SmY$_{2}$Pd$_{2}$ (R$\bar{3}$, no. 148)
functional: r2SCAN meta-GGA
ρ: 7.24 g/cm3
formation energy ΔE$_{cp}$ relative to the most competing phases: 25 meV atom⁻¹
total density of states (TDOS) at E$_{F}$: 1.09 per eV per atom

HfMo$_{2}$Ga$_{4}$ (I4/mmm, no. 139)
functional: r2SCAN meta-GGA
ρ: 9.66 g/cm3
formation energy ΔE$_{cp}$ relative to the most competing phases: 62 meV atom⁻¹
cohesive energy per atom: 4.41 eV/atom
total density of states (TDOS) at E$_{F}$: 0.38 per eV per atom

Yb2RuH6 (Fm-3m)
functional: r2SCAN+rVV10
ρ: 8.46 g/cm3
formation energy ΔE$_{cp}$ relative to the most competing phases: -155 meV atom⁻¹
cohesive energy per atom: 3.50 eV/atom
total density of states (TDOS) at E$_{F}$: 0.35 per eV per atom
experiment: density 7.68 g/cm³ (H6RuSr2 type)

ScNi4Zn2 (P42/mnm)
functional: r2SCAN meta-GGA
ρ: 7.48 g/cm3
cohesive energy per atom: 3.89 eV/atom
total density of states (TDOS) at E$_{F}$: 0.712 per eV per atom

ScGeAsO$_{6}$ (P312, no. 149)
functional: r2SCAN meta-GGA
ρ: 5.18 g/cm3
formation energy ΔE$_{cp}$ relative to the most competing phases: 21 meV atom⁻¹
cohesive energy per atom: 5.32 eV/atom

Ca$_{3}$Ir$_{4}$Ge$_{4}$ (I$\bar{4}$3m, no. 217)
functional: r2SCAN+rVV10
ρ: 9.07 g/cm3
formation energy ΔE$_{cp}$ relative to the most competing phases: 7 meV atom⁻¹
cohesive energy per atom: 5.57 eV/atom
total density of states (TDOS) at E$_{F}$: 0.60 per eV per atom

TlIO$_{4}$ (I4$_{1}$/a, no. 88)
functional: r2SCAN+rVV10
ρ: 6.17 g/cm3
formation energy ΔE$_{cp}$ relative to the most competing phases: 167 meV atom⁻¹
cohesive energy per atom: 2.94 eV/atom

CsSmS$_{2}$ (R$\bar{3}$m, no. 166)
functional: r2SCAN+rVV10
ρ: 4.80 g/cm3
formation energy ΔE$_{cp}$ relative to the most competing phases: -154 meV atom⁻¹

ordered Ge$_{0.6}$Si$_{0.4}$Te (Cm, no. 8)
functional: r2SCAN+D4
ρ: 5.56 g/cm3

LaN (R3m)
functional: r2SCAN meta-GGA
ρ: 6.77 g/cm3
formation energy ΔE$_{cp}$ relative to the most competing phases: -199 meV atom⁻¹
cohesive energy per atom: 5.89 eV/atom
experiment: LaN (Fm-3m): density 6.85 g/cm³, cohesive energy 1205 kJ/mol (heats of formation)

CdAlAsSe (R3m, no. 160)
functional: r2SCAN+rVV10
ρ: 4.85 g/cm3
formation energy ΔE$_{cp}$ relative to the most competing phases: 11 meV atom⁻¹
cohesive energy per atom: 3.37 eV/atom

Gd$_{2}$Pt (Pnma, no. 62)
functional: r2SCAN meta-GGA
ρ: 10.97 g/cm3
formation energy ΔE$_{cp}$ relative to the most competing phases: 10 meV atom⁻¹
cohesive energy per atom: 5.49 eV/atom
total density of states (TDOS) at E$_{F}$: 0.85 per eV per atom